At the r²SCAN level, a (100) slab of F2 K1 N1 O1 in Pnma (slab thickness = 3.4 Å) shows a surface energy of 0.19 J/m².

At the WC level, a (010) slab of Ge1 Si1 in Cm (H-terminated 3.9 Å slab) shows an ionization energy of 4.88 eV.

At the optPBE-vdW level, 3R-CuInO2 shows an elastic constant C44 of 17.57 GPa, a Poisson's ratio (Hill average) of 0.363, a longitudinal speed of sound in a polycrystal of 5.228 km/s, a transverse speed of sound in a polycrystal of 2.421 km/s and an elastic Debye temperature of 334.1 K.

At the PET-MAD-S 1.6 (machine-learned potential) level, a (100) slab of Mg1 O3 Zn2 in Pmn21 (slab thickness = 9.7 Å) shows a surface energy of 1.28 J/m².

At the HSEsol level, the (11-20) surface of CsCrTe2 in R-3m (4.1 Å film) (remark: doubtful: it includes the strain energy of another functional's geometry) shows a surface energy of 0.28 J/m².

According to PBEsol, a (11-20) slab of C3 Hf1 Nb1 V1 in P3m1 (slab thickness = 6.2 Å) has a work function of 3.86 eV.

At the HSE06 level, a (110) slab of Mn1 Ta2 W1 in Fm-3m (slab thickness = 8.8 Å) shows a magnetic moment of 0.35 μB per atom.

According to PBEsol, Co1 Cu2 Ni2 in P-3m1 has a transverse speed of sound in a polycrystal of 3.046 km/s and an elastic Debye temperature of 459.9 K.

At the PBEsol level, InSb-I shows a lattice constant a of 6.524 Å. In experiments on it, a = 6.479 Å (cubic).

According to rVV10, a neutral Sn vacancy (site 3 of 4) in VSn4S5Se5 in P3m1 (45-atom cell, from the pure elements) has a formation energy of 3.77 eV.

According to r2SCAN+rVV10, a sheet of W3Mo2S6Se4 in Cm (1 layer) has an electron affinity of 3.98 eV.

According to LDA, Ba1 O3 Pd1 in P63mc has a calculated band gap of 1.62 eV.

According to r²SCAN, a (11-20) slab of Co3 Ni2 Pd1 in P-6m2 (slab thickness = 5.1 Å) has a calculated band gap of 0.00 eV.

According to PET-OMAD-S (machine-learned potential), Sc8AgGa2 in C2/m (remark: without LO-TO splitting) has a highest zone-center phonon of 244 cm⁻¹.

At the rMS-RPBEl level, Cu2GeSTeSe in P1 shows a density of states within about 0.4 eV of the Fermi level of 0.275 states/eV per atom.

According to rVV10, Br substituting for Te (next to 2 Sb and 1 Sc) in ScSbSe2Te in P1 (1 in 6) has a substitution energy of -0.22 eV.

According to HSE06, the point defect Al(Zn) in Mg1 S2 Zn1 in Pmn21 (sublattice concentration 1/16) has a calculated widest gap near the Fermi level of 3.604 eV and a largest spin moment on one atom of 0.023 μB.

At the SevenNet-l3i5 (machine-learned potential) level, Co4 Mn1 Ru1 in Amm2 shows a shear modulus (Hill average) of 89.72 GPa, a Young's modulus (Hill average) of 209.6 GPa, a highest zone-centre vibration of the computed cell of 302.1 cm⁻¹, an energy of mixing from MnRu5 and MnCo5 in the Amm2 structure of 48.52 meV/atom, a Poisson's ratio (Hill average) of 0.168 and a longitudinal speed of sound in a polycrystal of 4.848 km/s.

According to HSE06, the point defect Sb(Si) (site 3 of 4) in Ni3 Si4 Ti1 in Pmc21 (x_Sb = 12.5%) has a density of states within about 0.4 eV of the Fermi level of 0.309 states/eV per atom.

At the PBEsol level, a (010) slab of Ge1 Si2 Sn1 in Fmm2 (H-terminated 14.5 Å slab) shows an electron affinity of 3.96 eV.

According to PBEsol, a (110) slab of Ba1 F8 Sn2 V1 in P-1 (slab thickness = 10.4 Å) (remark: doubtful: the k-mesh, or the interpolation on it, may be too coarse) has a magnetic moment of 0.21 μB per atom.

At the HSE12s level, Cu6 Pt1 in R-3 shows a density of states within about 0.4 eV of the Fermi level of 0.217 states/eV per atom.

According to HSE06, Ag5 Sn2 in P-1 has a density of states within about 0.4 eV of the Fermi level of 0.266 states/eV per atom.

At the r²SCAN level, the point defect Cl(Se) (next to 3 Pd) in Pd2 Pt1 Se2 Te4 in Cm (sublattice concentration 1/6) (remark: doubtful: the average over energy may be far from the value at the Fermi level itself, and can even change the other way) shows a density of states within about 0.4 eV of the Fermi level of 0.377 states/eV per atom.